According to hybrid DFT (HSE06), the (11-20) surface of Na2SrO2 in P-3m1 (11.2 Å film) has a mean distance to the closest neighbouring atom of 2.319 Å, a separation of the film's two opposite outermost atomic planes of 9.546 Å and a shortest interatomic distance of 2.206 Å.

According to DFT (PBEsol), the (100) surface of copper iron tin sulfide (Cu$_2$FeSnS$_4$) in I$\bar{4}$2m, no. 121 (thickness t = 5.4 Å) (remark: not the ground state) has a mean distance to the closest neighbouring atom of 2.188 Å, a separation of the film's two opposite outermost atomic planes of 5.085 Å and a shortest interatomic distance of 2.091 Å.

At the DFT (r2SCAN) level, the (11$\bar{2}$0) surface of MgZr$_3$Rh$_4$ in R$\bar{3}$m, no. 166 (thickness t = 6.8 Å) shows a mean distance to the closest neighbouring atom of 2.697 Å, a separation of the film's two opposite outermost atomic planes of 5.022 Å and a shortest interatomic distance of 2.632 Å.

According to DFT (r2SCAN), the (11-20) surface of MoNi2Si3 in R3m (7.5 Å film) has a mean distance to the closest neighbouring atom of 2.298 Å, a separation of the film's two opposite outermost atomic planes of 5.782 Å and a shortest interatomic distance of 2.235 Å.

According to DFT (r2SCAN), the (100) surface of PdAu2Al6 in Immm (4.2 Å film) has a mean distance to the closest neighbouring atom of 2.521 Å, a separation of the film's two opposite outermost atomic planes of 2.090 Å and a shortest interatomic distance of 2.463 Å.

At the DFT (r2SCAN) level, the (10$\bar{1}$0) surface of Mg$_6$La$_2$Ge$_3$ in P$\bar{6}$2m, no. 189 (thickness t = 7.1 Å) shows a mean distance to the closest neighbouring atom of 2.785 Å, a separation of the film's two opposite outermost atomic planes of 5.350 Å and a shortest interatomic distance of 2.604 Å.

According to DFT (r2SCAN), the (100) surface of cobalt phosphoselenide (CoPSe) in P2$_1$/c, no. 14 (thickness t = 5.5 Å) has a mean distance to the closest neighbouring atom of 2.219 Å, a separation of the film's two opposite outermost atomic planes of 3.797 Å and a shortest interatomic distance of 2.165 Å.

According to hybrid DFT (HSE06), the (110) surface of MgZn2Te3 in C2221 (11.8 Å film) has a mean distance to the closest neighbouring atom of 2.644 Å, a separation of the film's two opposite outermost atomic planes of 10.98 Å and a shortest interatomic distance of 2.540 Å.

According to DFT (r2SCAN), the (010) surface of CaPtAl in Pbcm (15.1 Å film) has a mean distance to the closest neighbouring atom of 2.656 Å, a separation of the film's two opposite outermost atomic planes of 14.02 Å and a shortest interatomic distance of 2.432 Å.

At the DFT (PBEsol) level, a (110) film of MgNbCo2 (about 9 Å thick, with Ir for the outermost Co) shows a mean distance to the closest neighbouring atom of 2.565 Å, a vertical distance between the top and bottom atoms of 7.547 Å and a substituent–host NN distance in the slab of 2.567 Å.

According to hybrid DFT (HSE06), the (100) surface of ordered Cd$_{0.4}$Hg$_{0.4}$Zn$_{0.2}$S in I$\bar{4}$m2, no. 119 (thickness t = 4.0 Å) has a mean distance to the closest neighbouring atom of 2.403 Å, a separation of the film's two opposite outermost atomic planes of 3.405 Å and a shortest interatomic distance of 2.261 Å.

At the DFT (r2SCAN) level, the (100) surface of ordered PbSnS$_{1.5}$Te$_{0.5}$ in P$\bar{1}$, no. 2 (thickness t = 6.9 Å) (remark: doubtful: the cells may differ in a second way, such as a distortion that only some of them made, so their differences needn't come from the stated change) shows a mean distance to the closest neighbouring atom of 2.731 Å.

At the hybrid DFT (HSE06) level, the (010) surface of CdHg$_2$S$_3$ in Cc, no. 9 (thickness t = 6.2 Å) shows a mean distance to the closest neighbouring atom of 2.479 Å, a separation of the film's two opposite outermost atomic planes of 4.436 Å and a shortest interatomic distance of 2.447 Å.

According to DFT (r2SCAN), the (101) surface of Zr$_5$Al$_3$ in I4/mcm, no. 140 (thickness t = 7.2 Å) has a mean distance to the closest neighbouring atom of 2.835 Å, a separation of the film's two opposite outermost atomic planes of 5.783 Å and a shortest interatomic distance of 2.772 Å.

At the DFT (r2SCAN) level, the (110) surface of LuCrO4 in I41/amd (7.4 Å film) shows a mean distance to the closest neighbouring atom of 1.777 Å, a separation of the film's two opposite outermost atomic planes of 6.914 Å and a shortest interatomic distance of 1.653 Å.

At the DFT (r2SCAN) level, the (11-20) surface of 3R-CaGe2 in R-3m (3.9 Å film) shows a mean distance to the closest neighbouring atom of 2.560 Å, a separation of the film's two opposite outermost atomic planes of 1.975 Å and a shortest interatomic distance of 2.368 Å.

At the DFT (r2SCAN) level, the (100) surface of Ti$_3$InN in C2/m, no. 12 (thickness t = 13.3 Å) shows a mean distance to the closest neighbouring atom of 2.212 Å, a separation of the film's two opposite outermost atomic planes of 11.39 Å and a shortest interatomic distance of 1.986 Å.

At the DFT (r2SCAN) level, the (110) surface of La$_3$Ag$_4$Sn$_2$Ge$_2$ in C2/m, no. 12 (thickness t = 6.5 Å) shows a mean distance to the closest neighbouring atom of 2.799 Å, a separation of the film's two opposite outermost atomic planes of 4.782 Å and a shortest interatomic distance of 2.577 Å.

At the DFT (r2SCAN) level, the (110) surface of Y$_4$NbN$_5$ in I4, no. 79 (thickness t = 10.6 Å) shows a mean distance to the closest neighbouring atom of 2.224 Å, a separation of the film's two opposite outermost atomic planes of 9.359 Å and a shortest interatomic distance of 1.973 Å.

According to DFT (r2SCAN), the (010) surface of FrCuAs in C2/m, no. 12 (thickness t = 6.2 Å) has a mean distance to the closest neighbouring atom of 2.713 Å, a separation of the film's two opposite outermost atomic planes of 5.306 Å and a shortest interatomic distance of 2.257 Å.

At the DFT (r2SCAN) level, the (110) surface of MgY$_2$Ag in P4/mmm, no. 123 (thickness t = 10.4 Å) shows a mean distance to the closest neighbouring atom of 3.073 Å, a separation of the film's two opposite outermost atomic planes of 7.936 Å and a shortest interatomic distance of 2.989 Å.

According to hybrid DFT (HSE06), the (10$\bar{1}$0) surface of ScAl$_5$N$_6$ in P31m, no. 157 (thickness t = 4.8 Å) has a mean distance to the closest neighbouring atom of 1.827 Å, a separation of the film's two opposite outermost atomic planes of 3.429 Å and a shortest interatomic distance of 1.778 Å.

According to DFT (PBEsol), the (110) surface of CoFe in Pm-3m (5.9 Å film) has a mean distance to the closest neighbouring atom of 2.387 Å, a separation of the film's two opposite outermost atomic planes of 3.990 Å and a shortest interatomic distance of 2.351 Å.

At the DFT (r2SCAN) level, the (001) surface of Zr$_2$In in C2/m, no. 12 (thickness t = 20.7 Å) shows a mean distance to the closest neighbouring atom of 3.079 Å, a separation of the film's two opposite outermost atomic planes of 18.82 Å and a shortest interatomic distance of 3.017 Å.